When the exchange reaction GeH2(CH2CH3)2(g) + Zn(C2H5)2(g) → GeH(CH2CH3)3(g) + ZnH(C2H5)(g) is calculated with ωB97X-D3(BJ), the new Ge–C bond length in the first product is 1.96 Å, the Mayer bond index for the Ge-C bond formed in the first product is 1.03, the Hirshfeld stockholder charge on the first product's germanium atom is 0.34 e, the interatomic distance R(Zn-H) of the newly created bond in the second product is 1.54 Å, the Mayer bond order of the new Zn-H bond in the second product is 0.94 and the Hirshfeld charge at the Zn center of the second product is 0.41 e.